Computed values

The reaction N-H* + MoO2Br2 → N-MoOBr2(OH)* on amorphous Si3N4 with 4.3 NH2 and 4.3 NH per nm² (1.16 nm² cell, gas at 10 Pa) was studied in transition-state theory on HSE06-D3(BJ)//r²SCAN+rVV10 (remark: r2SCAN+rVV10 missed its lab check on sticking probabilities; a lower path may exist; its edge-sharing tetrahedra may be unusually reactive; one patch of a glass that a learned potential made; the slab has a lower form; with estimated vibrations), where its log10 of the rate constant of the reaction from the adsorbed state in s⁻¹ (250 °C) equals 5.5.